Calculated properties

When Na3Mn2UTe6 (space group C2/m) is calculated with r²SCAN+rVV10, the NN Mn–Te separation is 2.92 angstrom, the NN U–Te separation is 3.00 angstrom and the NN Na–Te separation is 3.14 angstrom.
When AgGe$_{2}$SbTe$_{4}$ (space group No. 42) is calculated with r²SCAN+rVV10, the real part ε$_{1}$ of the complex permittivity for 633 nm light is -7.7 and the imaginary part of the relative permittivity at 633 nm is 51.
When Cs$_{8}$At$_{3}$Cl$_{4}$ (space group No. 12) is calculated with r²SCAN+rVV10, the net magnetic moment μ is 0.07 μB/atom.
When CuAc$_{2}$P$_{2}$O (space group No. 12) is calculated with r²SCAN, the hole mass along the b-axis is 0.24 m₀, the m*$_{h}$ (2° off [10$\bar{1}$]) is 1.1 m₀ and the hole effective mass at 22° from the normal to the ab plane is 8.1 m₀.